Simulation summary

The C_O-S_O associate in monoclinic HfO₂ (P2₁/c) (lowest-energy structure taken separately for each charge) was studied in HSE (remark: the supercell may bias an open shell's anisotropy; not checked against measurements), where its change in formation energy at a hydrostatic volume change of -1.5% (charge +1, Fermi level at the valence band top) equals 109 meV, its change in formation energy at a hydrostatic volume change of +1.5% (charge +1, Fermi level at the valence band top) equals -145 meV, its change in formation energy at -2% biaxial strain in the (001) plane (charge +1, Fermi level at the valence band top) equals 469 meV, its change in formation energy at +2% biaxial strain in the (001) plane (charge +1, Fermi level at the valence band top) equals -491 meV, its change in formation energy at -1% strain under uniaxial stress along [100] (charge +1, Fermi level at the valence band top) equals 41 meV and its change in formation energy at +1% strain under uniaxial stress along [100] (charge +1, Fermi level at the valence band top) equals -55 meV.
The Al_Ti-F_O associate in rutile (TiO₂) (charge -1, spin 1/2, about C1 symmetry, nucleus: Ti with 6 O at 1.88 to 2.06 Å, 2.89 Å from the atom with the most spin) was studied in HSE (remark: hardly checked against measurements for such a metal; much of the isotropic part may be the PAW potential's error; the orbital term is left out, and may be large), where its principal ⁴⁷Ti hyperfine value (smallest in size) equals 0.64 MHz, its principal ⁴⁷Ti hyperfine value (middle in size) equals -1.18 MHz, its principal ⁴⁷Ti hyperfine value (largest in size) equals 2.45 MHz and its core-polarization part of the isotropic ⁴⁷Ti hyperfine coupling equals 4.10 MHz.